First-principles data

optB88-vdW//rev-vdW-DF2 predicts that the reaction IrCp(CO)* → Ir(Cp)* + CO* on Ir(211) (remark: this method puts whole depositions too far uphill) has a reaction energy (each species adsorbed separately) of -0.46 eV. r2SCAN+rVV10 predicts that the O_N–V_Ga complex at the 180° domain wall parallel to (21-30) in wz-GaN (an IDB* with a kink every 2½ cells, whose step moves those kinks, charge -2, defect at (0.333, 0.667, 0) and (-0.333, 0.333, 0) of the non-polar parent's cell, one defect per 87 Å² of wall) (remark: not checked against measurements) has a barrier for the same area of wall without the defect of 1.138 eV. transition-state theory on r2SCAN+rVV10 gives the etch step (*CH2)(*O)2SiF + HF(g) + H2O(g) → (*O)2SiF2 + *CH3 + H2O(g) (HF breaking the Si-C back bond, with H2O as the proton's relay; CH2 in place of one of the site's O neighbours) on α-cristobalite SiO2(101) with 4.9 Q3 silanols per nm² (1.63 nm² cell) (remark: this method missed its lab check on barriers) a log10 of the rate constant of crossing the barrier in s⁻¹ (from the adsorbed state, 25 °C) of -22.8, a log10 of the rate constant of crossing the barrier in s⁻¹ (from the adsorbed state, 250 °C) of -8.1 and a log10 of the rate constant of crossing the barrier in s⁻¹ (from the adsorbed state, 600 °C) of -0.2. RPBE gives O at the coincidence interface of Ir(111) with Si-terminated 3C-SiC(111) (one solute atom per 0.77 nm², matched at 4:3 surface cells, rotated by 30°, SiC strained by 1.9% and 1.9%) (remark: the same calculation in r2SCAN missed its lab check; an idealized interface, with no sites tried inside the SiC; the conductor would break within itself first; includes a transfer of charge that parted faces wouldn't have) a Rice-Wang change in the work of separation per solute atom (negative if embrittling) (solute on the SiC fracture surface) of -3.17 eV. detailed balance with unit sticking on rev-vdW-DF2 gives Si3H8 adsorbed on RhSi(011) (MnP type, b < a < c setting) with Si termination (remark: this method missed its lab check on binding energies; some starts fell apart, so it may be short-lived) a log10 of the desorption rate constant in s⁻¹ (200 °C) of 7.1, a log10 of the desorption rate constant in s⁻¹ (300 °C) of 9.2 and a log10 of the desorption rate constant in s⁻¹ (400 °C) of 10.7. transition-state theory on rev-vdW-DF2//r2SCAN+rVV10 gives the reaction [C4H9N]H* + HfCp(NMe2)3 → [C4H9N]Hf(C5H5)(NMe2)2* + HNMe2 (HfCp(NMe2)3 = (cyclopentadienyl)tris(dimethylamido)hafnium) at a full inhibitor layer of butylamine (bound by BuNH2 + OH* → C4H10N* + H2O; 4.2 per nm²) on amorphous HfO2 with 6.7 OH/nm² (1.19 nm² cell, gas at 10 Pa) (remark: not checked against measurements; a higher saddle may lie on the way; one patch of a glass that a learned potential made; with estimated vibrations) a log10 of the net rate per site in s⁻¹, ignoring competing reactions (150 °C) of -36.5, a log10 of the net rate per site in s⁻¹, ignoring competing reactions (250 °C) of -30.9 and a log10 of the net rate per site in s⁻¹, ignoring competing reactions (350 °C) of -27.1. ωB97M-V//ωB97X-D3(BJ) predicts that the SiBrI2 + Cl⁻ channel of DEA to gaseous SiClBrI2 (remark: not checked against measurements) has a thermochemical threshold energy at 0 K of 0.84 eV. r2SCAN ΔSCF on r2SCAN+rVV10 geometries predicts that a Cl atom (bonded to Zr of the surface; accepting an H bond from O) of reacted SiHCl3 (split into Cl2HSi (on O and Zr) and Cl (on Zr)) on hydroxylated monoclinic ZrO2(-111), with 4.5 bridging OH per nm² (coverage 0.75 per nm²) (remark: its lab check passed, but had no case like this; other products may be lower) has a core-level Cl 2p3/2 binding energy (from the vacuum level of the adsorbate-free surface, calibrated to one measured line) of 203.09 eV. LAK on r2SCAN geometries predicts that heavily Te-doped 4H-SiC (P6_3mc) with 2.08% substitution on the C sublattice (1.0×10²¹ cm⁻³) (periodic array of neutral dopants, site beside 4 Si (hexagonal), at the undoped r2SCAN lattice, site symmetry m, no spin-orbit coupling) (remark: not checked against measurements; another form is close in energy, and other methods may prefer it; one dopant per cell can't show mixed charge states) has a number of free carriers per dopant in the host's bands of 0.00. DFT-r2SCAN gives a Ga atom (bonded to 5 O; 3.59 Å from the defect) at interstitial H (charge +1; as a hydroxyl; nearest metals In at 2.3 Å, In at 2.6 Å, Zn at 2.6 Å, In at 2.6 Å and In at 2.8 Å) in a-InGaZnO (In:Ga:Zn = 4:1:1) (remark: such values missed their lab check; a learned potential made the glass) a quadrupole coupling C_Q of ⁷¹Ga of 6.2 MHz and a field-gradient asymmetry η of 0.20. B2GP-PLYP-D3(BJ)//ωB97X-D3(BJ) predicts that H atom elimination from ReH2 upon gas-phase electron capture to leave the ReH⁻ anion (remark: not checked against measurements; a ground state's spin is unsure) has a thermochemical threshold energy at 0 K of 1.77 eV. HSE06 (partly with r2SCAN force constants) + T-matrix and Boltzmann transport gives a N-on-O substitution in β-Ga2O3 (threefold (two tetrahedral Ga neighbors) O site, charge -1, no free-carrier scattering, averaged over directions) (remark: the same calculation in r2SCAN missed its lab check on dopants that give free carriers; the defect's scattering is probably a little low) a lattice thermal conductivity at 300 K (1e17 defects/cm³) of 16.2 W/(m K), a lattice thermal conductivity at 300 K (1e18 defects/cm³) of 16.2 W/(m K), a lattice thermal conductivity at 300 K (1e19 defects/cm³) of 16.2 W/(m K), a lattice thermal conductivity at 300 K (1e20 defects/cm³) of 15.7 W/(m K) and a lattice thermal conductivity at 300 K (1e21 defects/cm³) of 13.0 W/(m K). rev-vdW-DF2 gives SiBr3Cl adsorbed on Si-terminated ZrSi2(021) (axes c < a < b) a Cl-Si bond length within the adsorbate of 2.04 Å and a longest Si-Br bond length within the adsorbate of 2.22 Å. PBE0-D3(BJ)//ωB97X-D3(BJ) gives the gas-phase dissociative ionization e⁻ + Cu(OtBu) → Cu⁺ + OtBu + 2 e⁻ (remark: not checked against measurements) a thermochemical threshold energy at 0 K of 10.41 eV. ωB97X-D3(BJ) predicts that gaseous NbCl4(SMe)⁻ (doublet, anion of: tetrachloro(methanethiolato)niobium) has a shortest Nb-Cl distance (center to ligand) of 2.333 Å, a longest Nb-Cl distance (center to ligand) of 2.415 Å, a Nb-S distance of 2.322 Å, a smallest Cl-Nb-Cl angle of 90 degrees, a largest Cl-Nb-Cl angle of 180 degrees and a smallest Cl-Nb-S angle of 86 degrees. LAK with a full core hole on r2SCAN geometries gives an O atom (neighbours Zn at 2.01 Å (which has 4 O), In at 2.17 Å (6 O), Zn at 2.34 Å (5 O), In at 2.43 Å (6 O), In at 2.48 Å (6 O)) in a-InGaZnO (In:Ga:Zn = 5:1:3) (defect-free, quenched sample 2, rearranged to a lower form, 1 eV broadening, energy scale calibrated to ZnO's measured peak) (remark: not checked against measurements; a learned potential made the glass) a peak cross-section of the O K-edge absorption (1st of 3 peaks) of 0.98 Mb, a peak cross-section of the O K-edge absorption (2nd of 3 peaks) of 0.94 Mb and a peak cross-section of the O K-edge absorption (3rd of 3 peaks) of 0.36 Mb. DFT-r2SCAN predicts that an O atom (bonded to 4 In; 3.89 Å from the defect) at interstitial H (charge +1; as a hydroxyl; nearest metals Zn at 2.4 Å, Zn at 2.6 Å, In at 2.6 Å, In at 2.8 Å and In at 3.0 Å) in amorphous InZnO_x (In/Zn = 1/1) (remark: not checked against measurements; a learned potential made the glass; without the cell's charged background, about 0.2 eV higher per unit of positive charge; with the core hole its sign may differ) has an initial-state O 1s binding-energy shift (relative to its element's mean in the defect-free film) of -0.03 eV and an initial-state O 1s binding-energy shift (relative to the same atom without the defect) of 0.22 eV. scalar-relativistic ωB97M-V gives an isolated pair of neutral Pd and Tl atoms (lowest electronic state found, head-on collision, by centre-of-mass energy) (remark: not checked against measurements; lacks spin-orbit coupling, which matters here) a distance of closest approach (at 1 eV) of 2.053 Å, a distance of closest approach (at 3 eV) of 1.948 Å, a distance of closest approach (at 10 eV) of 1.763 Å, a distance of closest approach (at 30 eV) of 1.542 Å, a distance of closest approach (at 100 eV) of 1.265 Å and a distance of closest approach (at 300 eV) of 1.007 Å. ωB97M-V without VV10//ωB97X-D3(BJ) predicts that gaseous ReOCl (name: chlorooxorhenium) has a dipole moment of 1.45 D. TASK on r2SCAN geometries gives monoclinic β-Ga2O3 (C2/m) with 8.33% of the Ga atoms replaced by Lu (3.2×10²¹ cm⁻³) (periodic array of neutral dopants, site beside 6 O, at the undoped r2SCAN lattice, no spin-orbit coupling) (remark: not checked against measurements) a number of free carriers per dopant in the host's bands of 0.00. DFT-r2SCAN predicts that an H atom (of a hydroxyl; nearest O at 0.975 and 2.06 Å; its O has Ga at 1.94 Å (which has 5 O), In at 2.26 Å (7 O)) at interstitial H (charge -1; as a hydroxyl; nearest metals Ga at 2.4 Å, In at 2.6 Å, Zn at 2.7 Å, In at 2.7 Å and In at 2.9 Å) in amorphous In-Ga-Zn oxide (In:Ga:Zn = 3:1:2) (remark: such values missed their lab check, which had only other elements; a learned potential made the glass; metals trap two of the electrons, and in HSE06 such forms are almost never as stable as charge +1; includes a lasting rearrangement of the glass) has a quadrupole coupling C_Q of ²H of 0.264 MHz and a field-gradient asymmetry η of 0.07. HSE06-D3(BJ)//r2SCAN+rVV10 predicts that an inhibitor layer of 1,2,4-triazole (bound by triazole + OH* → C2H2N3* + H2O) on amorphous Al2O3 with 7.2 OH per nm² (1.11 nm² cell) (remark: r2SCAN+rVV10 missed its lab check on layers' densities and losses; one patch of a glass that a learned potential made; sensitive to the site; some protons have moved; the slab has a lower form) has a reaction energy per added molecule (from 0 to 0.9 per nm²) of -0.68 eV and a reaction energy per added molecule (from 0.9 to 1.8 per nm²) of -0.60 eV. HSE06 (relaxed in HSE06) predicts that a substitutional H on an O site in amorphous indium gallium oxide (In/Ga = 3/1) (mean over sites) (remark: a learned potential made the glass; not checked against measurements) has a reaction energy per H of filling the vacancy from H2 gas (negative if favourable) (charge 0 when empty and +1 when filled, Fermi level at the conduction band minimum) of -0.49 eV and a reaction energy per H of filling the vacancy from H2 gas (negative if favourable) (charge +2 when empty and +1 when filled, Fermi level at the conduction band minimum) of 0.00 eV. r2SCAN+rVV10 gives a single Ru adatom on Ta(110) under 1.5% of biaxial tension a distance to the nearest Ta atom (at the easiest hop's saddle) of 2.36 Å, a height above the clean surface's outermost atom (at the easiest hop's saddle) of 1.77 Å, a Bader charge (at the easiest hop's saddle) of -0.92 e and a magnitude of its Hirshfeld spin moment (at the easiest hop's saddle) of 0.00 μB.